[rev-vdW-DF2] H loss from cyclo[C(CHCH)CHCHCHCHCH]* to the surface, giving cyclo[C(CHC)CHCHCHCHCH]* + H*, on Ru(101̄1): C-H bond length in the transition state (breaking bond) = 1.57 Å, absolute value of the transition-state imaginary frequency, frozen slab = 734 cm⁻¹, net QTAIM charge on the adsorbate in the transition state = -0.86 e, E_ZPE(TS) − E_ZPE(IS) = -0.14 eV
[rev-vdW-DF2//r2SCAN+rVV10] ZnF2(110) with one added ZnF2 unit, reaction Zn(CH3)* + F* + CH4(g) → Zn(CH3)2* + HF(g) at the added Zn atom (originally bonded to 5 F), 1.65 nm² cell (remark: not checked against measurements; a state may be metastable): ΔE of ligand uptake = 1.88 eV
[r2SCAN+rVV10] single-layer In₂S₃ with an α-In₂Se₃-type structure, under -2% biaxial strain, relaxed from a polar initial structure, fourfold-coordinated metal at the bottom and sixfold-coordinated metal on top (remark: not checked against measurements; another form is lower than the polar one): valence-band maximum (VBM) aligned to the vacuum above the slab (at a fraction 0.17 of the Γ→M line) = -7.297 eV, Γ-valley conduction band edge Ec relative to the vacuum level on the upper side = -5.637 eV
[PBE0-D3(BJ) on r2SCAN+rVV10 geometries] borosilicate glass with an atomic ratio B:Si = 4:15 (modeled as Si₃₀B₈O₇₂), one Ar atom, site of lowest insertion energy in one supercell, nearest atom of the unperturbed glass 3.22 Å from its center, tightest contact Ar–O 3.27 Å (remark: not checked against measurements; the glass is a bond-switching model): solution energy (relative to the free gas, negative if bound) = -0.23 eV
[r2SCAN] α-quartz SiO₂, Ge replacing Si complexed with interstitial O (Ge(Si)–Oᵢ), q = 0 (remark: such values missed their lab check): initial-state chemical shift of the oxygen 1s binding energy for one atom 1.0 Å from the centre of the defect, referenced to the perfect lattice = 1.68 eV, initial-state chemical shift of the oxygen 1s binding energy for one atom 1.3 Å from the centre of the defect, referenced to the perfect lattice = 1.39 eV, initial-state chemical shift of the oxygen 1s binding energy for one atom 2.1 Å from the centre of the defect, referenced to the perfect lattice = 0.37 eV, initial-state chemical shift of the oxygen 1s binding energy for one atom 2.2 Å from the centre of the defect, referenced to the perfect lattice = 0.29 eV, initial-state chemical shift of the silicon 2p binding energy for one atom 2.5 Å from the centre of the defect, referenced to the perfect lattice = -0.05 eV, initial-state chemical shift of the oxygen 1s binding energy for one atom 2.8 Å from the centre of the defect, referenced to the perfect lattice = 0.28 eV
[scalar-relativistic r2SCAN] isolated system of one neutral cobalt atom and one neutral thallium atom, lowest potential curve found, separated-atom asymptote set to zero (remark: not checked against measurements; r2SCAN's free Co atom has a configuration that isn't the lowest in CCSD(T); lacks spin-orbit coupling, which matters here): interaction energy at a separation of 1 Å = 182.8 eV, interaction energy at a separation of 1.1 Å = 118.2 eV, interaction energy at a separation of 1.2 Å = 76.78 eV, interaction energy at a separation of 1.3 Å = 49.46 eV, interaction energy at a separation of 1.4 Å = 31.71 eV, interaction energy at a separation of 1.5 Å = 20.33 eV
[r2SCAN+rVV10] one silicon atom on suspended graphene containing a single carbon vacancy (remark: barely checked against measurements): energy released on binding the free atom at its most stable site = 8.67 eV
[r2SCAN+rVV10] SiF4 adsorbed on bare NiAl(110), coverage 1.08 per nm², intact (remark: partly dissociated, with a bond stretched by over 18%): energy cost of deforming the surface to its adsorbed geometry = 0.31 eV, deformation energy of the adsorbate = 5.27 eV, E_int between the deformed adsorbate and surface = -6.18 eV, dispersion component of the adsorption energy from the nonlocal correlation functional = -0.30 eV, ZPE change on adsorption = -0.04 eV, highest harmonic wavenumber of the adsorbate = 928 cm⁻¹
[CCSD(T)//ωB97X-D3(BJ)] gas-phase dissociative ionization e⁻ + C6H6 → Ph⁺ + H + 2 e⁻, parent molecule: benzene: thermodynamic threshold (T = 0 K) = 13.03 eV
[r2SCAN ΔSCF on HSE06 geometries] ZrO₂/SiO₂ bilayer on (001) silicon, O atom (bonded to 2 Si at 1.64 Å with an angle of 164°; 2.4 Å into the amorphous SiO2 from the Si/SiO2 interface at the channel's upper face) in a stack (remark: atoms' shifts narrowly missed their lab check; one small model of the interface): O 1s core-level shift relative to the mean binding energy inside the amorphous SiO₂ on the channel's top face = 0.11 eV
[HSE06-D3(BJ)//r2SCAN+rVV10] H-covered InN(0001)-2×2 with N adatoms, reaction H* + H* → H2(g) (recombinative desorption) at an adatom and the nearest rest atom (N-H and In-H), 1.30 nm² cell (remark: not checked against measurements; a structure isn't fully relaxed): reaction energy including product desorption = 2.88 eV, E_des (product) = 0.17 eV
[PBEsol + Landauer transport] interstitial O at the asymmetric 35.4° grain boundary (1 -4 1)/(-11 -4 5) (Σ27) in bcc Mo, site ranked 55 of 87 from the most stable by a learned potential, 0.79 solute atoms per nm² (remark: the same calculation in r2SCAN missed its lab check on pure metals' clean boundaries; the solute changed the boundary's structure): solute-induced increase in specific grain boundary resistance = 0.057 fΩ m², specific resistance (resistance × area) = 0.965 fΩ m², mean probability of electron backscattering into the (1 4̄ 1) grain for incidence from that grain = 55.2 %, mean probability of electron backscattering into the (1̄1 4̄ 5) grain for incidence from that grain = 54.6 %, G/A (Landauer) = 0.5685 ×10¹⁵ S/m²